Simulation summary

Formula & Functional & Remark & Point-defect segregation energy from bulk RuAl (negative if exothermic) [eV] \\
\hline
migration of the complex of substitutional Ge and a vacancy on Ru sites along the Σ3 (112) symmetric tilt grain boundary about [1$\bar{1}$0] in CsCl-structured RuAl & DFT (PBEsol) & not checked against measurements; the defect's lowest form includes an antisite, and might come apart & -1.08 \\